{"formula": "Sn2PbGe3Te6", "sg": "P1", "xc": "r2SCAN", "polycrystalline transverse sound velocity [km/s]": 1.712, "elastic-constant Debye temperature T_D [K]": 179.4}
{"formula": "Hf2PdPt5", "sg": "I4/mmm", "xc": "PET-OMAD-S (machine-learned potential)", "polycrystalline transverse sound velocity [km/s]": 2.394, "elastic-constant Debye temperature T_D [K]": 317.3}
{"formula": "W2Co6Al3Cu", "sg": "I4mm", "xc": "PET-OMat-S (machine-learned potential)", "polycrystalline transverse sound velocity [km/s]": 3.277, "elastic-constant Debye temperature T_D [K]": 474.1}
{"formula": "Zn2Ge2P3Sb", "sg": "C2", "xc": "PBEsol", "polycrystalline transverse sound velocity [km/s]": 3.036, "elastic-constant Debye temperature T_D [K]": 360.7}
{"formula": "Mg5SSe4", "sg": "Immm", "xc": "PBEsol", "polycrystalline transverse sound velocity [km/s]": 3.412, "elastic-constant Debye temperature T_D [K]": 416.7}
{"formula": "Cs4SnPb3Sb4", "sg": "P3m1", "xc": "PBEsol", "polycrystalline transverse sound velocity [km/s]": 1.346, "elastic-constant Debye temperature T_D [K]": 129.4}
{"formula": "La6Sb2AsTe3", "sg": "C2/m", "xc": "PET-MAD-S 1.6 (machine-learned potential)", "polycrystalline transverse sound velocity [km/s]": 2.129, "elastic-constant Debye temperature T_D [K]": 218.8}
{"formula": "FeCo2Pt6Ni3", "sg": "C2/m", "xc": "EAM (force field)", "polycrystalline transverse sound velocity [km/s]": 1.887, "elastic-constant Debye temperature T_D [K]": 271.5}